Calculated properties

- α-cristobalite SiO2(101) with an F coverage of 4.9 nm⁻², ligand transfer F* + SnCl2 → Cl* + SnFCl, which hands Cl to a top Si atom (originally bonded to 3 O and 1 F), lateral cell area of 1.63 nm²: rev-vdW-DF2//r2SCAN+rVV10 (remark: not checked against measurements) adsorption energy before reaction (negative if bound) -0.43 eV, reaction energy (from the separated reactants to the separated products) 0.71 eV, reaction energy (from the separated reactants to the adsorbed products, before desorption) 0.30 eV, desorption energy of the gaseous product 0.41 eV
- F-covered Si(111), reaction H(g) + F* → HF(g) (abstraction by a radical) at a surface Si atom, 1.15 nm² slab cell: RPBE//r2SCAN+rVV10 (remark: not checked against measurements) adsorption energy before reaction (negative if bound) 0.06 eV, reaction energy (from the separated reactants to the adsorbed products, before desorption) -0.50 eV, desorption energy of the gaseous product 0.02 eV